formula	space group	functional	average volume per atom [Å^3/atom]
orthorhombic YTi2O5	Pmn21	r2SCAN+U	12.8